First-principles data

Cs$_2$Sb$_4$O$_{11}$ (space group C2/m, monoclinic) by r2SCAN -> Cs 5p orbital occupancy per atom 6.0, band center ε_5p − E$_{VBM}$ of occupied Cs states -5.72 eV, Sb 5s orbital occupancy per atom 0.7, band center ε_5s − E$_{VBM}$ of occupied Sb states -7.82 eV, Sb 5p orbital occupancy per atom 1.1, band center ε_5p − E$_{VBM}$ of occupied Sb states -4.26 eV
CoPd (space group P4/mmm) by r2SCAN -> Co 3d orbital occupancy per atom 7.6, occupied Co 3d band centre relative to E$_F$ -2.69 eV, Pd 4d orbital occupancy per atom 9.3, occupied Pd 4d band centre relative to E$_F$ -3.46 eV
Rb$_3$Sc$_2$CrS$_6$ (space group C2/m, monoclinic) by r2SCAN -> Rb 4p orbital occupancy per atom 6.0, band center ε_4p − E$_{VBM}$ of occupied Rb states -10.91 eV, Sc 3d orbital occupancy per atom 1.6, Cr 3d orbital occupancy per atom 4.6, band center ε_3d − E$_{VBM}$ of occupied Cr states -1.67 eV, S 3p orbital occupancy per atom 5.0
NiAu5Ga4 (space group C2/m) by r2SCAN -> Ga 4p orbital occupancy per atom 2.2, occupied Ga 4p band centre relative to E$_F$ -3.99 eV
Sr$_2$Cu$_4$AgSb$_3$ (space group P$\bar{4}$m2, tetragonal) by r2SCAN -> Cu 3d orbital occupancy per atom 9.8, occupied Cu 3d band centre relative to E$_F$ -3.16 eV, Ag 4d orbital occupancy per atom 9.9, occupied Ag 4d band centre relative to E$_F$ -5.25 eV, Sb 5s orbital occupancy per atom 1.7, occupied Sb 5s band centre relative to E$_F$ -9.90 eV
AgCO$_2$N$_3$ (space group Pbcm, orthorhombic) by r2SCAN -> N 2p orbital occupancy per atom 2.9, band center ε_2p − E$_{VBM}$ of occupied N states -4.99 eV
NaTiVCl$_6$ (space group C2/c, monoclinic) by r2SCAN+U -> Ti 3d orbital occupancy per atom 2.4, band center ε_3d − E$_{VBM}$ of occupied Ti states -3.00 eV, V 3d orbital occupancy per atom 3.6, band center ε_3d − E$_{VBM}$ of occupied V states -0.91 eV, Cl 3p orbital occupancy per atom 5.5, band center ε_3p − E$_{VBM}$ of occupied Cl states -3.67 eV
TmRu3B2 (space group P6/mmm) by r2SCAN -> Tm 5d orbital occupancy per atom 1.9, occupied Tm 5d band centre relative to E$_F$ -2.41 eV, Ru 4d orbital occupancy per atom 7.2, occupied Ru 4d band centre relative to E$_F$ -2.69 eV, B 2p orbital occupancy per atom 2.4, occupied B 2p band centre relative to E$_F$ -3.95 eV
HgCdGeO$_4$ (space group Cmcm, orthorhombic) by r2SCAN -> Ge 4p orbital occupancy per atom 1.0, band center ε_4p − E$_{VBM}$ of occupied Ge states -3.96 eV, O 2p orbital occupancy per atom 5.1, band center ε_2p − E$_{VBM}$ of occupied O states -2.38 eV
La$_3$AgFe$_4$O$_{12}$ (space group Pm, monoclinic) by r2SCAN+U -> Ag 4d orbital occupancy per atom 9.9, occupied Ag 4d band centre relative to E$_F$ -1.74 eV, La 5d orbital occupancy per atom 1.1, occupied La 5d band centre relative to E$_F$ -3.53 eV, La 4f orbital occupancy per atom 0.2, occupied La 4f band centre relative to E$_F$ -2.60 eV
Er$_7$C$_2$NI$_{12}$ (space group P$\bar{1}$, triclinic) by r2SCAN+rVV10 -> Er 5d orbital occupancy per atom 1.7, band center ε_5d − E$_{VBM}$ of occupied Er states -2.63 eV, C 2p orbital occupancy per atom 3.1, band center ε_2p − E$_{VBM}$ of occupied C states -2.98 eV, N 2p orbital occupancy per atom 4.0, band center ε_2p − E$_{VBM}$ of occupied N states -2.73 eV
Tl$_2$NiPd$_3$Se$_6$ (space group P$\bar{3}$m1, trigonal) by r2SCAN -> Tl 6s orbital occupancy per atom 1.8, band center ε_6s − E$_{VBM}$ of occupied Tl states -5.23 eV, Tl 6p orbital occupancy per atom 1.1, Ni 3d orbital occupancy per atom 8.6, band center ε_3d − E$_{VBM}$ of occupied Ni states -2.60 eV, Pd 4d orbital occupancy per atom 9.0
LaFe$_4$Si (space group Cmmm, orthorhombic) by r2SCAN -> La 5d orbital occupancy per atom 2.6, occupied La 5d band centre relative to E$_F$ -2.65 eV, La 4f orbital occupancy per atom 0.2, occupied La 4f band centre relative to E$_F$ -1.86 eV, Fe 3d orbital occupancy per atom 6.7, occupied Fe 3d band centre relative to E$_F$ -2.54 eV
SrPd$_3$Ga$_9$ (space group C2/m, monoclinic) by r2SCAN -> Pd 4d orbital occupancy per atom 9.3, occupied Pd 4d band centre relative to E$_F$ -3.78 eV, Ga 4s orbital occupancy per atom 1.1, occupied Ga 4s band centre relative to E$_F$ -6.38 eV, Ga 4p orbital occupancy per atom 2.1, occupied Ga 4p band centre relative to E$_F$ -4.08 eV
AsOF$_3$ (arsenic oxytrifluoride) (space group P1, triclinic) by r2SCAN+rVV10 -> F 2p orbital occupancy per atom 5.5, band center ε_2p − E$_{VBM}$ of occupied F states -2.55 eV
La$_2$OSe$_2$ (space group P2$_1$/c, monoclinic) by r2SCAN -> Se 4p orbital occupancy per atom 4.6, band center ε_4p − E$_{VBM}$ of occupied Se states -1.51 eV
Na$_4$CoTeO$_6$ (space group P2/c, monoclinic) by r2SCAN+U -> O 2p orbital occupancy per atom 5.2, band center ε_2p − E$_{VBM}$ of occupied O states -2.51 eV
KNbOI$_4$ (space group C2, monoclinic) by r2SCAN+rVV10 -> I 5p orbital occupancy per atom 5.3, band center ε_5p − E$_{VBM}$ of occupied I states -1.64 eV
Ag$_2$Ga$_5$ (space group C2/m, monoclinic) by r2SCAN -> Ag 4d orbital occupancy per atom 9.7, occupied Ag 4d band centre relative to E$_F$ -5.50 eV, Ga 4s orbital occupancy per atom 1.2, occupied Ga 4s band centre relative to E$_F$ -5.95 eV, Ga 4p orbital occupancy per atom 2.0, occupied Ga 4p band centre relative to E$_F$ -4.17 eV
EuZrSi$_3$O$_9$ (space group P$\bar{6}$c2, hexagonal) by r2SCAN -> Eu 5d orbital occupancy per atom 0.6, band center ε_5d − E$_{VBM}$ of occupied Eu states -6.71 eV, Eu 4f orbital occupancy per atom 7.0, band center ε_4f − E$_{VBM}$ of occupied Eu states -0.09 eV, Zr 4d orbital occupancy per atom 1.7, band center ε_4d − E$_{VBM}$ of occupied Zr states -7.51 eV
Nb$_4$CoNi (space group I422, tetragonal) by r2SCAN -> Nb 4d orbital occupancy per atom 4.3, occupied Nb 4d band centre relative to E$_F$ -2.16 eV, Co 3d orbital occupancy per atom 7.8, occupied Co 3d band centre relative to E$_F$ -2.18 eV, Ni 3d orbital occupancy per atom 8.7, occupied Ni 3d band centre relative to E$_F$ -2.81 eV
ordered Hf$_{1.5}$Zr$_{0.5}$Pd (space group P4mm, tetragonal) by r2SCAN -> Hf 5d orbital occupancy per atom 3.0, occupied Hf 5d band centre relative to E$_F$ -1.87 eV, Zr 4d orbital occupancy per atom 3.1, occupied Zr 4d band centre relative to E$_F$ -1.69 eV, Pd 4d orbital occupancy per atom 9.2, occupied Pd 4d band centre relative to E$_F$ -3.90 eV
Ni5Pt6In (space group P2/m) by r2SCAN -> Ni 3d orbital occupancy per atom 8.7, occupied Ni 3d band centre relative to E$_F$ -2.12 eV, Pt 5d orbital occupancy per atom 9.0, occupied Pt 5d band centre relative to E$_F$ -3.58 eV, In 5s orbital occupancy per atom 1.2, occupied In 5s band centre relative to E$_F$ -7.11 eV
AgBi$_2$F$_{12}$ (space group P$\bar{1}$, triclinic) by r2SCAN+rVV10 -> F 2p orbital occupancy per atom 5.5, band center ε_2p − E$_{VBM}$ of occupied F states -2.50 eV